Simulation summary

baddeleyite-type HfO₂, Nb_Hf–Y_Hf complex, energetically preferred configuration in each charge state | r2SCAN (remark: its two charges lie on unlike sites or axes; not checked against measurements) | acceptor ionization energy (0/-) 3.40 eV | dε(0/-1)/dP, referenced to the VBM 17 meV/GPa | pressure coefficient of the energy separation from the (0/-1) level up to the CBM -12 meV/GPa
amorphous Ga-Zn-O with Ga:Zn = 2:1, Ga atom (bonded to 4 O; 3.29 Å from the defect) at an O vacancy holding two H (charge +2; as one H on metal and a hydroxyl; the missing O was bonded to 2 Ga and 1 Zn; nearest metals Ga at 1.7 Å, Zn at 2.0 Å, Ga at 2.5 Å, Zn at 2.9 Å and Ga at 3.1 Å) | HSE06 on r2SCAN geometries (remark: such values missed their lab check; a learned potential made the glass; includes a lasting rearrangement of the glass) | quadrupole interaction constant C_Q of the ⁷¹Ga nucleus -16.4 MHz
bixbyite In2O3 [Ia-3], Cu on In's site, S6-symmetric In site, neutral, 2 unpaired electrons | PBEsol (partly with r2SCAN force constants) + T-matrix (remark: not checked against measurements; leaves out scattering by the defect's spin or reorientation) | lowest resonant phonon-scattering frequency, sharp or broad, from the scattering phase shifts 4.5 THz
AlN, Be_Al–Y_Al complex, charge 0, spin 1/2, about C1 symmetry, nucleus: N with 4 Al at 1.85 to 1.90 Å, 2.83 Å from the atom with the most spin | PBEsol on HSE06 geometries | isotropic hyperfine parameter A_iso of ¹⁴N 0.35 MHz | ¹⁴N dipolar HFCC A_dip (A∥ = A_iso + 2A_dip) 1.67 MHz | ¹⁴N nuclear quadrupole coupling constant -0.27 MHz | net unpaired spin inside the atomic Voronoi polyhedron 0.029 electrons
single layer Sn₂SeTe of SnS type (upper: Sn and Se, lower: Sn and Te), fixed-lattice homogeneous switching | LDA (remark: not checked against measurements) | barrier to polarisation reversal 5.67 meV per 4-atom cell
IrSi [Pnma], dissolved Co, chemical potentials bounded by the elemental phases or spontaneous vacancy formation, competing compounds not considered | PBEsol on r2SCAN geometries (remark: the same calculation in r2SCAN missed its lab check) | equilibrium Ea for Ir-vacancy-assisted diffusion from the ground-state site, Ir-rich 4.64 eV | equilibrium Ea for Ir-vacancy-assisted diffusion from the ground-state site, Si-rich 3.18 eV
non-crystalline SiO₂ carrying 4.1 OH per nm² of surface, Sn atom (in Cl2Sn; bonded to 2 Cl, and to 2 O of the surface) of the adsorbed product of the step O-H* + O-SnCl3* → (O)2SnCl2* + HCl (earlier: SnCl4 binds at O-H and loses Cl as HCl), coverage = 0.69/nm2 | PBEsol ΔSCF on r2SCAN+rVV10 geometries (remark: its lab check passed, but had no case like this; one small patch, and a learned potential made the glass; the surface is metastable, as it has a lower form; its calibration, in a metal, may not carry over; the product may have lower forms) | Sn 3d5/2 BE (vs. E_vac of the adsorbate-free surface, one-point calibration to experiment) 493.80 eV
gas-phase conversion of WO(CH₃O)F₃ to WO(CH₃O)₂F₂ via protonolysis by CH₃OH with release of HF | transition-state theory with Eckart tunneling on ωB97M-V//ωB97X-D3(BJ) (remark: this method missed its lab check on rates; overstated, as the saddle lies below the reactants) | log10(k∞/k_coll) at 100 °C -4.9 | log10(k∞/k_coll) at 200 °C -5.1 | log10(k∞/k_coll) at 300 °C -5.2 | log10(k∞/k_coll) at 400 °C -5.3